r2SCAN+U gives the copper osmium fluoride CuOsF6 (P-1) a principal component of the electric field gradient at the copper site of -19.2 ×10²¹ V/m², an EFG asymmetry (Cu) of 0.46, a Cu NQCC (absolute value) of 102 MHz and a highest Cu NQR frequency of 52.8 MHz.
r2SCAN predicts that the tungsten iron boride WFeB3 (Cmcm) has a principal component of the electric field gradient at the tungsten site of 10.5 ×10²¹ V/m², an EFG asymmetry (W) of 0.50, a principal component of the electric field gradient at the iron site of -5.19 ×10²¹ V/m² and an EFG asymmetry (Fe) of 0.47.
r2SCAN gives the Sr-Ag-Zn compound Sr3Ag2Zn2 (C2/m) a principal component of the electric field gradient at the silver site of -5.74 ×10²¹ V/m², an EFG asymmetry (Ag) of 0.98, a principal component of the electric field gradient at the zinc site of 4.30 ×10²¹ V/m², an EFG asymmetry (Zn) of 0.66, a Zn NQCC (absolute value) of 12.7 MHz and a highest Zn NQR frequency of 3.55 MHz.
r2SCAN predicts that the nickel rhodium antimonide Ni2RhSb6 (P-31m) has a principal component of the electric field gradient at the antimony site of 18.1 ×10²¹ V/m², an EFG asymmetry (Sb) of 0.17, a Sb NQCC (absolute value) of 238 MHz and a highest Sb NQR frequency of 70.8 MHz.